{"compound": "Ga7Zn16Ag8LuS32", "space_group": "I-42m, No. 121", "method": "r2SCANh", "calculated E_gap [eV]": 2.71}
{"compound": "ScZnRbTe3", "space_group": "Cmcm, No. 63", "method": "HSE", "calculated E_gap [eV]": 1.73}
{"compound": "hexagonal GaInO3", "space_group": "P6_3/mmc, No. 194", "method": "G0W0 with spin-orbit coupling", "calculated E_gap [eV]": 3.72, "measured": "GaInO3 (β-Ga2O3 type, C2/m): band gap 3.3 eV (approximate)"}
{"compound": "tysonite lanthanum fluoride", "space_group": "P-3c1, No. 165", "method": "r²SCAN", "calculated E_gap [eV]": 7.06, "measured": "band gap 9.7 eV"}
{"compound": "PdBi2O4", "space_group": "P4/ncc, No. 130", "method": "HSE", "calculated E_gap [eV]": 1.46}
{"compound": "calcite-type gallium borate", "method": "HSE", "calculated E_gap [eV]": 6.36}
{"compound": "CdNb2O6 (cadmium metaniobate)", "space_group": "Pbcn, No. 60", "method": "HSE", "calculated E_gap [eV]": 5.17}
{"compound": "Cs2ZrO8P2", "space_group": "Pnma, No. 62", "method": "r²SCAN", "calculated E_gap [eV]": 5.60}
{"compound": "Mg2SeS", "space_group": "P-4m2, No. 115", "method": "r2SCAN+rVV10", "calculated E_gap [eV]": 3.44}
{"compound": "Ca2Al2O5", "space_group": "Ima2", "method": "HSE", "calculated E_gap [eV]": 5.32}
{"compound": "CdTmCsSe3", "space_group": "Cmcm, No. 63", "method": "r2SCAN+rVV10", "remark": "4f levels left out", "calculated E_gap [eV]": 2.68}
{"compound": "Ca23Ge4SbO32", "space_group": "Amm2, No. 38", "method": "HSE", "calculated E_gap [eV]": 1.22}
{"compound": "Ga2BaI6", "space_group": "P4_2/m, No. 84", "method": "HSE06 with spin-orbit coupling", "calculated E_gap [eV]": 3.24}
{"compound": "cubic strontium stannate", "space_group": "Pm-3m, No. 221", "method": "HSE", "calculated E_gap [eV]": 3.21, "measured": "SrSnO3 (perovskite, Pnma): optical gap 4.06 eV"}
{"compound": "Ti4SnO10", "space_group": "P-1", "method": "evGW0", "calculated E_gap [eV]": 3.90}
{"compound": "Ga3SmSrO7", "space_group": "Cmm2, No. 35", "method": "HSE", "remark": "4f levels left out", "calculated E_gap [eV]": 5.00}